CoAlPb in Pnma by PET-OMat-S (machine-learned potential) => bulk modulus K 84 GPa
Fe2Ni3Cu in P4/mmm, (110) in-plane biaxial strain of -1.5% by PBEsol => V/N 10.7 A^3/atom
Ti3N in P6322 by MACE-MPA-0 (machine-learned potential) (remark: without LO-TO splitting) => highest optical phonon frequency at Γ 517 1/cm
UAs in P63/mmc by MACE-MPA-0 (machine-learned potential) (remark: without LO-TO splitting) => highest optical phonon frequency at Γ 176 1/cm